Formula	System	Method	Remark	Result
monolayer MoS2 on a polar monolayer of CuGaP2Se6	2×2 on 1×1 cells, the polar layer strained to fit, the polar layer's dipole towards MoS2, which lies on its side with the Cu	HSE06 on r2SCAN+rVV10 geometries	not checked against measurements	valence band offset (MoS2's edge minus the polar layer's) -0.239 eV; valence band edge of MoS2 relative to the vacuum below the polar layer -6.669 eV; conduction band offset (MoS2's edge minus the polar layer's) -0.024 eV; conduction band edge of MoS2 relative to the vacuum below the polar layer -4.505 eV
atomic H adsorbed on Al-terminated RuAl(100) precovered with 13.0 F per nm²	1.07 nm² cell	rev-vdW-DF2	this method missed its lab check on clean surfaces; the surface itself rearranges	formation energy (against H2(g)) -0.38 eV; change in adsorption energy from the clean surface (positive if weaker) -0.18 eV